{"formula": "2H-WS2", "case": "N_S center, net spin 1 μB at charge 0 and 0 μB at charge -1", "xc": "DFT-HSE06", "remark": "such barriers missed their lab check, and real ones can be far lower", "Marcus-theory energy barrier to hole capture, initial charge -1 [eV]": 0.38}
{"formula": "bixbyite In2O3", "sg": "Ia-3", "case": "Mg_In center, on the In site with 6 O neighbours at a mean 2.19 Å, net spin 1 μB at charge 0 and 0 μB at charge -1, in a metastable form at charge -1", "xc": "DD-r²SCAN", "remark": "the same atoms are lower as another defect; from an extrapolated curve; such barriers missed their lab check, and real ones can be far lower", "Marcus barrier for electron capture in charge state 0 [eV]": 0.19}
{"formula": "β-Si3N4", "sg": "P63/m", "case": "C on Si's site next to C on Si's site, net spin 1 μB at charge +1 and 0 μB at charge 0, in a metastable form at charge 0", "xc": "DD-r²SCAN", "remark": "the pair isn't bound at some charges; such barriers missed their lab check, and real ones can be far lower", "Marcus-theory energy barrier to hole capture, initial charge 0 [eV]": 0.22}
{"formula": "HfZrO4", "sg": "Pc", "case": "vacancy of O next to a vacancy of O, on the O site with 2 Hf + 1 Zr neighbours at a mean 2.11 Å and the O site with 2 Hf + 2 Zr neighbours at a mean 2.19 Å, net spin 0 μB at charge +2 and 1 μB at charge +1", "xc": "HISS", "remark": "a lower electronic state was found; the host also self-traps holes; such barriers missed their lab check, and real ones can be far lower", "Marcus-theory energy barrier to hole capture, initial charge +1 [eV]": 1.96}